α-Al2O3 (R-3c), H on O's site, charge -2, 1 unpaired electron, H relaxed off the site, like an interstitial beside a vacancy, no free-carrier scattering, averaged over directions; PBEsol (partly with r2SCAN force constants) + T-matrix and Boltzmann transport (remark: the same calculation in r2SCAN missed its lab check on dopants that give free carriers; the defect's scattering is probably a little low; leaves out scattering by the defect's spin or reorientation); 300 K lattice thermal conductivity at a defect density of 1E17 cm-3 36.4 W/mK; κph (T = 300 K, n_def = 1 × 10¹⁸ cm⁻³) 36.1 W/mK; κph (T = 300 K, n_def = 1 × 10¹⁹ cm⁻³) 33.6 W/mK; 300 K lattice thermal conductivity at a defect density of 1E20 cm-3 22.9 W/mK; lattice part of the thermal conductivity at 300 K with 1 × 10²¹ defects per cm³ 9.08 W/mK
the gas-phase ligand exchange PtF6 + SiCl4 → PtClF5 + SiCl3F; ωB97M-V on a saddle from the learned potential OrbMol-v2 (remark: not checked against measurements; DFT didn't confirm this saddle; strong spin-orbit coupling is left out); electronic energy of the transition state for step 1 of 2 with respect to the separated reactants, triplet pathway -44.2 kJ/mol
NbSi₂ (niobium disilicide) (P6₂22), vacancy-mediated Pt diffusion, substituting for Nb, as a complex with a vacant Nb site; PBEsol on r2SCAN geometries (remark: not checked against measurements); vacancy–solute binding energy, positive for attraction 0.36 eV
gaseous SnMe2(NH2), name: amidodimethyltin; binary-encounter-Bethe (BEB) theory on G0W0 levels//ωB97X-D3(BJ) (remark: not checked against measurements); electron energy E_max at peak ionization cross section 65 eV
pristine (110) facet of rutile-type TiO₂, C atom (in C6H14N; bonded to 3 H and C; one of 4 alike) of the adsorbed product of the step SiH3(NiPr2) → SiH3* + NiPr2*, surface coverage 0.87 nm⁻²; r2SCAN ΔSCF on r2SCAN+rVV10 geometries (remark: not checked against measurements; the product may have lower forms); C 1s BE shift (reference: C attached to C and 3 H in SiH₃(NiPr₂) vapor) -0.36 eV; initial-state C 1s binding energy shift with respect to C bound to 3 H and another C in gaseous SiH₃(NiPr₂) 0.99 eV; C 1s BE shift due to final-state effects (ref. C bound to 3 H and C in SiH₃(NiPr₂) vapour) -1.35 eV
ScAl₇N₈ (Cm), Ca_Al, ordered alloy structure, 2a position with 4 bonds to N averaging 1.91 Å in the host, growth conditions minimizing the defect formation energy, μ − μ(element) = -1.15 eV for Ca and -2.23 eV for Al; r2SCAN with HSE06 band edges (remark: the host itself is unstable; the chemical potentials are unsure; not converged with the cell's size; an unsure finite-size correction; not checked against measurements); formation energy E_f of the defect with charge +3 for a Fermi level at the top of the valence band 3.12 eV
monoclinic HfO$_2$ (P2$_1$/c, No. 14), Tc replacing Hf, charge 0, spin 3/2, about C1 symmetry, nucleus: Hf with 7 O at 2.04 to 2.22 Å, 3.17 Å from the atom with the most spin; HSE06 (remark: hardly checked against measurements for such a metal; the isotropic part lacks core polarization); smallest-magnitude principal value of the ¹⁷⁷Hf hyperfine tensor 9.28 MHz; ¹⁷⁷Hf A-tensor eigenvalue of intermediate magnitude 9.74 MHz; largest-magnitude principal value of the ¹⁷⁷Hf hyperfine tensor 10.9 MHz
Cl–Si(100)(2×1) with one Si–Cl bond per dimer atom, O atom (in C13H17HfO; bonded to C and Hf) of reacted Hf(MeCp)2Me(OMe) (split into C13H17ClHfO (with Cl from the slab, with no bond to the surface) and CH3 (on Si)), surface coverage 0.42 nm⁻²; r2SCAN ΔSCF on r2SCAN+rVV10 geometries (remark: its lab check passed, but had no case like this; other products may be lower); binding energy Eb of the oxygen 1s level with respect to the vacuum level of the surface without adsorbates (calibrated to one measured line) 536.01 eV
SiCl₄ at the Si-terminated (111) surface of CoSi₂ precovered by 0.7 iPr-dad per nm², 1.49 nm² cell, iPr-dad: 1,4-diisopropyl-1,4-diazabutadiene; rev-vdW-DF2; Bader net charge Q_ads -0.06 e; work function shift upon adsorption 0.07 eV; highest harmonic wavenumber of the adsorbate 584 cm-1
CH₃CH₂CH surface species on a Ni₂Al₃(10-11) slab with aluminum termination; RPBE//rev-vdW-DF2 (remark: the same calculation in rev-vdW-DF2 missed its lab check); formation energy referenced to gas-phase CH₄ and H₂ 2.19 eV
NH₂/NH-terminated β-Si₃N₄(0001) (6.0 NH₂ nm⁻², 6.0 NH nm⁻²), band of the rock of CH3 bonded to C (mixed with the C-C stretch of CH3 bonded to C; the 3rd highest in wavenumber of 4 such; 4 modes per cell) at the reacting site after the step N-H* + Mo(NtBu)2(NMe2)2 → N-Mo(NtBu)2(NMe2)* + HNMe2, supercell cross-section 1.5 nm²; r2SCAN+rVV10 (remark: not checked against measurements; the product may have lower forms); IR intensity per cell from the dynamic dipole normal to the surface 0.3 km/mol
monoclinic zirconium dioxide (P2₁/c), Sc_Zr–Ti_Zr, charge 0, spin 1/2, about C1 symmetry, nucleus: Sc with 7 O at 2.12 to 2.34 Å, part of the defect, 2.19 Å from the atom with the most spin; HSE06 (remark: transition-metal guests' couplings missed their lab check; a lower, rearranged state exists); ⁴⁵Sc hyperfine tensor eigenvalue closest to zero -11.0 MHz; scandium-45 principal hyperfine parameter of second-largest magnitude -12.7 MHz; principal ⁴⁵Sc hyperfine coupling constant (largest in magnitude) -13.2 MHz; core-polarization contribution to the ⁴⁵Sc isotropic hyperfine coupling constant 1.14 MHz
amorphous In-Ga oxide (In:Ga = 1:2), Ga atom (bonded to 5 O; 2.70 Å from the defect) at interstitial H (charge +1; as a hydroxyl; nearest metals Ga at 2.2 Å, Ga at 2.4 Å, Ga at 2.7 Å, Ga at 2.7 Å and Ga at 2.8 Å); HSE06 on r2SCAN geometries (remark: such values missed their lab check; a learned potential made the glass; includes a lasting rearrangement of the glass); ⁷¹Ga quadrupole coupling constant (C_Q) 29.4 MHz
Ti₂AlC (P6₃/mmc), MAX phase, uniaxial tension along [10-10], all other stress components relaxed; PBEsol (remark: the same calculation in r2SCAN missed its lab check; in r2SCAN an instability sets in before the peak); theoretical tensile strength, taken at the first true-stress peak 30.6 GPa
low-cristobalite SiO₂(101) (single-silanol coverage: 4.9 nm⁻²), band of the rock of CH3 bonded to Si (the highest in wavenumber of 3 such; 3 modes per cell) at the reacting site before the step O-SiMe3* + SiCl4 → O-SiCl3* + SiMe3Cl (earlier: SiMe3(NMe2) binds at O-H and loses NMe2 as HNMe2), supercell cross-section 1.6 nm²; rev-vdW-DF2 (remark: such values missed their lab check in r2SCAN+rVV10); harmonic vibrational frequency (intensity-weighted average) 839 cm-1
Hf (hafnium) (P6₃/mmc), Bᵢ, ground-state site, B–Hf coordination number 6, boron uptake from B₂H₆ with H₂ evolution; PBEsol on rescaled r2SCAN geometries (remark: the same calculation in r2SCAN missed its lab check on heats of solution); solution energy without ZPE correction -0.35 eV; dissolution energy with r2SCAN zero-point correction -0.68 eV
monoclinic gallium(III) oxide, Li_Ga–N_O, charge +1, spin 1, on the Ga site with 4 O at a mean 1.84 Å and the O site with 3 Ga at a mean 1.91 Å, about C1 symmetry; r2SCAN on HSE06 geometries; total spin population on the Ga atoms 0.07 electrons; total spin population on the Li atoms 0.01 electrons; total spin population on the N atoms 1.38 electrons; total spin population on the O atoms 0.54 electrons
Sn_i in amorphous Ti₄₇N₃₃O₂₀, largest-void insertion with ionic relaxation, mean of the per-site values; RPBE on r2SCAN geometries (remark: not checked against measurements; a learned potential made the glass); solution energy with respect to elemental bulk Sn 2.14 eV
bare Rh(111) slab, I atom (bonded to Ti, and to 2 Rh of the surface) of intact adsorbed TiI4, surface coverage 1.01 nm⁻²; r2SCAN ΔSCF on r2SCAN+rVV10 geometries (remark: its lab check passed, but had no case like this; partly dissociated, with a bond stretched by over 18%; at best metastable, as a reacted form is lower); I 3d5/2 core-level binding energy relative to EF (calibrated against one experimental peak) 619.82 eV
GaN (wurtzite), Zn content 25% and Ge content 25% of cation sites, zero stress, single Ga₂₄Zn₁₂Ge₁₂N₄₈ SQS, homogeneous polarization switching via the nonpolar h-BN-like phase; LDA (remark: not checked against measurements); energy barrier to polarisation reversal, ΔEb 445.5 meV per formula unit; reaction energy of polarization switching, E_final − E_initial, without dopant rearrangement 9.1 meV per formula unit; spontaneous polarisation along c, taken as half the switched charge 137.0 μC/cm²
gaseous Co(acac)(CO), name: (acetylacetonato)(carbonyl)cobalt; r2SCAN-D4//ωB97X-D3(BJ) (remark: not checked against measurements; the double hybrid and the other functionals disagree); vertical electron affinity EA_v 0.80 eV; adiabatic electron affinity (EA_a) 0.94 eV
TiN/o-ZrO₂/TiN stack in short circuit ((001)-oriented Pca2_1 film, Ti-terminated (111) electrodes), 8 cation planes thick, rock-salt TiN strained to fit the film, abrupt single-domain model, polarization counted from cubic fluorite, with 1/2 H added for each outermost cation at its top interface, polarized toward the top interface, at the interface that the polarization points toward; r2SCAN+rVV10 (remark: not checked against measurements; the film reconstructed here); N_contacts/A for Zr(film)–Ti(electrode) 25.0 per nm²; shortest Zr(film)–Ti(electrode) distance 2.86 Å; mean contact distance between the film's zirconium and the electrode's titanium atoms 3.29 Å
wurtzite zinc oxide, Au_Zn, total magnetic moment 1 μB for q = +2 and 0 μB for q = +1; HISS + one-dimensional multiphonon theory with HSE06 coupling (remark: such values missed their lab check badly, and real capture can be far faster); hole-capture cross section of the +1 charge state at 300 K, direct multiphonon process 5.6e-18 cm²
B–O scission by aqueous F⁻ in borosilicate glass modeled as the B(OH)₂–OSi(OH)₃ cluster, +1 explicit H2O, [etchant] = 1 M, associative route; r2SCAN-D4/SMD//B3LYP-D4 (remark: this method missed its lab check; with so few waters the barrier may be far off); activation free energy at 25 °C (largest rise from the reactants or any earlier minimum) 75.5 kJ/mol; common logarithm of the transition-state theory (TST) rate per bond per second in 1 molar etchant at 25 °C -0.4